First-principles data

Ir(cod)Cp adsorbed on Ir(100), cod: 1,5-cyclooctadiene by rev-vdW-DF2 (remark: this method missed its lab check on binding energies) => G_ads (harmonic), 10 Pa, 200 °C -0.44 eV, G_ads (harmonic), 10 Pa, 300 °C -0.17 eV, G_ads (harmonic), 10 Pa, 400 °C 0.11 eV
RuCl₃(ads) on RuAl(110) with Al/Ru termination by r2SCAN+rVV10//rev-vdW-DF2 (remark: the same calculation in rev-vdW-DF2 missed its lab check on binding energies; some starts fell apart, so it may be short-lived; the slab's lower magnetic state isn't used) => G_ads (harmonic), 10 Pa, 200 °C -3.46 eV, G_ads (harmonic), 10 Pa, 300 °C -3.17 eV, G_ads (harmonic), 10 Pa, 400 °C -2.87 eV